{"compound": "amorphous InGaZnO4 quenched at 3 K/ps", "system": "O atom (neighbours Ga at 1.82 Å (which has 4 O), Ga at 1.89 Å (4 O), In at 2.24 Å (6 O); 1.53 Å from the defect) at an O vacancy (charge +2; the missing O was bonded to 2 Ga and 1 Zn; nearest metals Ga at 1.9 Å, Ga at 2.0 Å, Zn at 2.7 Å, Zn at 2.8 Å and Zn at 3.2 Å)", "method": "r2SCAN", "remark": "not checked against measurements; a learned potential made the glass; without the cell's charged background, about 0.2 eV higher per unit of positive charge; with the core hole its sign may differ", "initial-state O 1s core-level binding energy shift relative to the O average in the defect-free film [eV]": 0.55, "change in the atom's initial-state O 1s binding energy on introducing the defect [eV]": 1.27}